DFT results

PBE run on ordered NiGe0.5Si0.5 (space group Pmc21) finished: density of states within about 0.2 eV of the Fermi level = 0.285 states/eV per atom
PET-OMAD-S (machine-learned potential) run on Au1 Ga1 Sc1 Y1 (space group P-43m), La_Y center, 1 out of 8 finished: substitution energy = 0.31 eV